With ωB97M-V//ωB97X-D3(BJ), we obtain for the electron-induced dipolar dissociation of gaseous VS$_{2}$ into S⁻ and VS⁺ (remark: not checked against measurements; unsure, as CCSD(T) disagrees; spin-contaminated) a thermochemical reaction threshold ΔE(0 K) of 9.23 eV. With ωB97M(2)//PBE0-D3(BJ), we obtain for the gas-phase reaction HfCp2(OiPr)2 → HfCp2(OH)(OiPr) + propene (remark: not checked against measurements) a ΔH(298 K) of reaction of 75.1 kJ mol⁻¹. Calculations on the reaction GaH(OH)$_{2}$(g) + e⁻ → GaH(OH)⁻(g) + OH(g) with ωB97M-V//ωB97X-D3(BJ) (remark: not checked against measurements) yield a thermochemical reaction threshold ΔE(0 K) of 2.99 eV. With r²SCAN ΔSCF, we obtain for C on O's site next to a vacancy of O in α-Al2O3 [R-3c] (charge 0, atom: C with 4 Al at 1.87 to 1.99 Å, part of the defect) (remark: such values missed their lab check) an initial-state contribution to the C 1s core-level shift relative to substitutional C on the Al site in charge state +1 of -10.99 eV. Calculations on the NbSi$_{2}$ film grown by thermal ALD from sequential Nb(CH$_{3}$)$_{3}$Cl$_{2}$ and SiH$_{2}$I$_{2}$ exposures, in that order, on Si-terminated NbSi$_{2}$(10-12) (doses: 10 Pa for 2 s then 100 Pa for 10 s, with 5 s purges) with a mean-field microkinetic model on optB88-vdW//rev-vdW-DF2 (worse than guessing on published processes) (remark: this model missed its lab check; the model has no sink for the precursor's carbon, so any that stays limits growth; some by-products' volatility is assumed; saturation is unsure, as dense layers rebuild the surface) yield a minimum temperature of the ALD window, scanned from 50 to 400 °C of 325 °C. Calculations on the aqueous cleavage of the Si-O bond of Si(OH)F2-OSiH3 (a cluster model of SiO2) by water (helped by acetic acid) (3 added explicit waters, c(etchant) = 1 mol/L, along the associative path) with r²SCAN-D4/SMD//B3LYP-D4 (remark: this method missed its lab check) yield a Gibbs energy of the third reaction intermediate (adduct) minus the summed Gibbs energies of the individual reactants at 25 °C of 34.9 kJ mol⁻¹ and a free energy of the product complex with respect to the isolated reactants at 25 °C of 14.9 kJ mol⁻¹. With ωB97X-D3(BJ), we obtain for gaseous HfMe(NMe2)2 (name: bis(dimethylamido)(methyl)hafnium) a distance from central Hf to ligand C of 2.247 Å, a distance from central Hf to ligand N of 2.029 Å, a smallest angle between Hf–C and Hf–N bonds at the same Hf atom of 117 deg, a largest carbon–hafnium–nitrogen bond angle of 120 deg and an angle subtended at Hf by two N atoms of 123 deg. Calculations on hydroxylated low-quartz SiO$_{2}$(0001) with 9.7 × 10^14 cm⁻² geminal silanols, after adsorbing 5.6 × 10^14 cm⁻² HCl (1.44 nm² slab cell) with r²SCAN+rVV10 yield a change in the vacuum level from the unmodified surface, with potentials aligned deep in the slab of 0.47 eV. Calculations on aqueous Si–Si bond cleavage in Si(OH)$_{3}$-SiH$_{3}$ (a cluster model of silicon) by H2O with the assistance of NH$_{3}$ (3 added explicit waters, c(etchant) = 1 mol/L, along the associative path) with LC-ωPBE-D3(BJ)/SMD//B3LYP-D4 (remark: this method missed its lab check) yield an overall free-energy barrier ΔG‡ (25 °C, largest climb from the reactants or any earlier minimum) of 66.1 kJ mol⁻¹ and a lg(k/s⁻¹) per bond from Eyring theory at 25 °C and c(etchant) = 1 mol/L of 1.2. With PBE0-D3(BJ)//ωB97X-D3(BJ), we obtain for the gas-phase ion-pair formation e⁻ + Ti(NH2)2(NMe2)2 → Ti(NH2)(NMe2)2⁺ + NH2⁻ + e⁻ (remark: not checked against measurements) a thermochemical reaction threshold ΔE(0 K) of 8.91 eV. Calculations on hydroxylated bixbyite Y$_{2}$O$_{3}$(111), with 3.1 bridging OH per nm², after replacing 0.5 OH per nm² by Cl (1.94 nm² slab cell) with r²SCAN+rVV10 yield a change in the vacuum level from the unmodified surface, with potentials aligned deep in the slab of 0.34 eV. With PBEsol on r²SCAN+rVV10 geometries, we obtain for a vacuum-separated Hf$_{0.5}$Zr$_{0.5}$O$_{2}$ (001) slab containing 12 cation planes and constructed from the non-centrosymmetric orthorhombic structure (space group Pca2_1) (polar c axis, alternating Hf/Zr planes, 1 × (F⁻ added to the positive face, O → F on the negative face) per 26 Å² surface cell) (remark: not checked against measurements; rough, as the bare film leaves this phase) a per-pair energy of placing charges on the bare film's surfaces by reaction with HF and elimination of H$_{2}$O (negative means energetically favourable) of -2.068 eV. Calculations on dissociation of adsorbed SiH$_{3}$N(CH$_{3}$)$_{2}$ into SiH$_{2}$N(CH$_{3}$)$_{2}$* and H* on Si-terminated Mo$_{3}$Si(110) with RPBE//rev-vdW-DF2 (remark: not checked against measurements) yield a ΔE of reaction with adsorbates at infinite separation of 0.28 eV. With rev-vdW-DF2, we obtain for atomic I adsorbed on Ni-terminated δ-Ni$_{2}$Si(100) (axes b < a < c) (slab cell with a surface area of 1.05 nm²) a Φ at 1.0 adsorbates per nm² of 5.04 eV, a mean Bader partial charge summed over each adsorbate, at 1.0 adsorbates per square nanometer of -0.22 e, a Φ at 1.9 adsorbates per nm² of 5.10 eV, a mean Bader partial charge summed over each adsorbate, at 1.9 adsorbates per square nanometer of -0.21 e, a Φ at 2.9 adsorbates per nm² of 5.15 eV and a mean Bader partial charge summed over each adsorbate, at 2.9 adsorbates per square nanometer of -0.21 e. With ωB97M(2)//PBE0-D3(BJ), we obtain for the gas-phase reaction CuCl(C2H4) → CuCl + C2H4 (remark: this method missed its lab check) a bond dissociation enthalpy (BDE) at 298 K of 183.7 kJ mol⁻¹. With rev-vdW-DF2, we obtain for Al(CH3)2ClF adsorbed on Al/Ir-terminated IrAl(110) (remark: some starts fell apart, so it may be short-lived) a d(Al_ads–Ir_surf), shortest of 2.54 Å, a minimum Al(ads)-Al(surf) bond distance of 2.84 Å, a d(C_ads–Ir_surf), shortest of 2.24 Å, a d(Cl_ads–Al_surf), shortest of 2.64 Å, a longest Al-C bond length in the adsorbate of 2.46 Å and an Al–Cl bond length in the adsorbate of 2.23 Å. Calculations on an In atom (bonded to 4 O; to 5 O without the defect; 2.22 Å from the defect) at an O vacancy (charge 0; the missing O was bonded to 3 In and 1 Zn; nearest metals Zn at 1.7 Å, In at 1.8 Å, In at 2.2 Å, In at 2.6 Å and Zn at 3.5 Å) in amorphous In-Ga-Zn oxide (In:Ga:Zn = 2:1:1) with r2SCAN meta-GGA (remark: not checked against measurements; a learned potential made the glass; with the core hole its sign may differ) yield an initial-state indium 1s core-electron binding energy minus its mean value in the film without defects of 0.42 eV and a defect-induced initial-state shift in the In 1s binding energy of the same atom of 0.33 eV. With B2GP-PLYP-D3(BJ)//ωB97X-D3(BJ), we obtain for the gas-phase dissociative ionization e⁻ + VO(NH2)2 → VO(NH2) + NH2⁺ + 2 e⁻ (remark: not checked against measurements) a thermochemical reaction threshold ΔE(0 K) of 15.35 eV. Calculations on the gas-phase reaction SiCl3(NHtBu) → SiCl3 + NHtBu with a collision-limit estimate on CCSD(T)//PBE0-D3(BJ) (remark: not checked against measurements) yield a log10 k$_{∞}$ (s⁻¹), upper bound, 200 °C of -28.4, a log10 k$_{∞}$ (s⁻¹), upper bound, 300 °C of -19.9 and a log10 k$_{∞}$ (s⁻¹), upper bound, 400 °C of -14.0. Calculations on the aqueous cleavage of the Sn-O bond of Sn(OH)3-OSn(OH)2CH3 (a cluster model of a tin-oxo resist) by H3PO4 (3 further explicit waters, etchant at 1 mol/L, a path on which the metal first binds the new group) with PBE0-D3(BJ)/SMD//B3LYP-D4 (remark: this method missed its lab check; includes the metal's uptake of water; the metal may hold too few waters; forms with a further bridge, which can be much lower, were left out) yield a G(reactant complex) − G(separated reactants) at 25 °C of -33.9 kJ mol⁻¹, a ΔG of TS1 for Sn-O bond formation at 25 °C with respect to the separate reactants of -24.5 kJ mol⁻¹, a relative Gibbs energy ΔG of the intermediate (bond uncleaved, incoming non-water group bound to the metal, 25 °C, separated reactants as zero) of -78.1 kJ mol⁻¹ and a free energy of the product complex with respect to the isolated reactants at 25 °C of -32.5 kJ mol⁻¹. With r²SCAN+rVV10, we obtain for one V atom on free-standing graphene with a divacancy whose 4 rim atoms are alternately substituted by N and O (initial adsorption site, periodic layer of 70 atoms per supercell) an E$_{vac}$ − E$_{F}$ on the atom's side of 3.76 eV. With harmonic transition-state theory on optB88-vdW//rev-vdW-DF2, we obtain for the reaction ring-C6* → chain-C6* on Ru(0001) (chain-C6: a chain of bare carbon atoms, ring-C6: a ring of bare carbon atoms) (remark: the same calculation in rev-vdW-DF2 missed its lab check on barriers) a log₁₀ of the forward rate constant k$_{f}$ (s⁻¹) at 200 °C of 5.6, a log₁₀ of the forward rate constant k$_{f}$ (s⁻¹) at 300 °C of 7.0, a log₁₀ of the forward rate constant k$_{f}$ (s⁻¹) at 400 °C of 8.0 and a log10 k$_{r}$ (s⁻¹) for the reverse reaction at 300 °C of -0.1. With transition-state theory on r²SCAN+rVV10, we obtain for the reaction Ru(CO)3(tmm·H)* + H2 → RuH(CO)3(tmm·H)* + H* (with that H on an atom that held the fragment) on β-Si3N4(0001) with 6.0 OH and 6.0 NH per nm², carrying the product of O-H* + Ru(tmm)(CO)3 → O-Ru(CO)3(tmm·H)* (1.50 nm² cell, gas at 10 Pa) (remark: not checked against measurements; the product can fall back, so it assumes a further step that takes 1 s; the slab has a lower form; with estimated vibrations) a log10 of the net rate per site in s⁻¹ at 150 °C, for this reaction in the absence of competing ones of -9.8, a log10 of the net rate per site in s⁻¹ at 250 °C, for this reaction in the absence of competing ones of -9.6, a log10 of the net rate per site in s⁻¹ at 350 °C, for this reaction in the absence of competing ones of -9.4 and a log10 of the net rate per site in s⁻¹ at 450 °C, for this reaction in the absence of competing ones of -9.2. Calculations on dissociative electron attachment to gas-phase TaCl$_{4}$(NSi$_{2}$H$_{6}$) yielding rearranged TaCl$_{3}$(NSi$_{2}$H$_{6}$)⁻ and Cl with r²SCAN-D4//ωB97X-D3(BJ) (remark: not checked against measurements) yield a thermochemical reaction threshold ΔE(0 K) of 1.92 eV. Calculations on vacant O site near the boundary between non-crystalline Al$_{2}$O$_{3}$ and non-crystalline In$_{3}$GaZn$_{2}$O$_{8}$ (site in the amorphous In$_{3}$GaZn$_{2}$O$_{8}$ film, 2.6 Å off interface 1, bonds to 3 indium and 1 zinc) with TASK (remark: one site in one model; a metastable level in HSE06; the glass itself may hold the carrier; not converged with the cell's size; the same calculation in HSE06 missed its lab check) yield an E$_{t}$ − E$_{v}$ (+1/0), a-In$_{3}$GaZn$_{2}$O$_{8}$ of 1.27 eV. Calculations on cubic CdPd$_{3}$O$_{4}$ [Pm-3n, no. 223] (r2SCAN-optimized geometry) with LAK (remark: it has a gap, or nearly one, in some functional, so may be no metal) yield a product of bulk resistivity and electron mean free path, ρ₀λ, for constant mean free path of 126 ×10⁻¹⁶ Ω m². Calculations on V_O–H complex near the a-HfO$_{2}$/a-InGaZn$_{4}$O$_{7}$ interface (a-InGaZn$_{4}$O$_{7}$ side of interface 1, d = 1.8 Å) with r2SCAN meta-GGA (remark: one site in one model; a lower structure may be missing; the passivant doesn't stay bonded at the defect; not checked against measurements) yield a binding energy versus interstitial H 5.8 Å into amorphous InGaZn$_{4}$O$_{7}$, positive if bound, p-type limit with E$_{F}$ at the a-InGaZn$_{4}$O$_{7}$ VBM of 0.32 eV and an E$_{b}$(H) referenced to H interstitial 5.8 Å inside a-InGaZn$_{4}$O$_{7}$, bound > 0, E$_{F}$ = E$_{C}$ of a-InGaZn$_{4}$O$_{7}$ of 0.32 eV. Calculations on the reaction Si-O + H2O → Si-OH + H-O of one molecule with one Si-O bond in phosphosilicate glass (PSG) with P:Si = 1:8 (Si$_{32}$P$_{4}$O$_{74}$ model) (for one representative 1.62 Å Si–O bond, attacked Si coordinated by 4 O, leaving O by 2 Si, Si–O–Si angle 148°) with rev-vdW-DF2 on r²SCAN+rVV10 geometries (remark: the same calculation in r2SCAN+rVV10 missed its lab check on reaction energies; the glass is a bond-switching model) yield a reaction energy relative to the gas-phase molecule and the pristine glass (negative = exothermic) of 0.46 eV. With HSE06 on r²SCAN+rVV10 geometries, we obtain for chlorine-doped 2H-MoSe$_{2}$ (P63/mmc) at a doping concentration of 2.0×10²¹ cm⁻³ (6.25% of Se sites) (bulk layered material, ordered neutral dopants, lattice constants fixed at pristine r2SCAN+rVV10 values, SOC neglected) (remark: not checked against measurements) a computed undoped host band gap of 1.388 eV. Calculations on a copper-for-gallium substitution in α-GaN (M$_{tot}$ = 2 μ_B at q = 0, M$_{tot}$ = 1 μ_B at q = -1) with HSE06 hybrid DFT (remark: the carrier changes its orbital on the way; such barriers missed their lab check, and real ones can be far lower) yield a Marcus barrier for conduction-band electron capture by the 0 charge state of 1.85 eV and an activation barrier for capture of a hole at charge -1, Marcus model of 0.19 eV. With optB88-vdW//rev-vdW-DF2, we obtain for the reaction Rh(C2H4)2(acac)(g) + 19/4 O2(g) → Rh(s) + 2 C2H4(g) + 3 CO2(g) + 2 CO(g) + 7/2 H2O(g) (acac: acetylacetonate) (remark: this method missed its lab check, putting depositions too far uphill) a reaction energy without zero-point or thermal corrections of -16.99 eV, a reaction free energy ΔG(T = 200 °C, p$_{i}$ = 1 bar for each gas) of -20.53 eV, a reaction free energy ΔG(T = 300 °C, p$_{i}$ = 1 bar for each gas) of -21.23 eV and a reaction free energy ΔG(T = 400 °C, p$_{i}$ = 1 bar for each gas) of -21.92 eV. Calculations on the elementary step CH$_{2}$CHCCH$_{2}$* + * → CH$_{2}$CHCCH* + H* on Mo(110) with r²SCAN+rVV10//rev-vdW-DF2 (remark: the same calculation in rev-vdW-DF2 missed its lab check) yield an energy barrier for the surface reaction from the adsorbed initial state of 0.28 eV.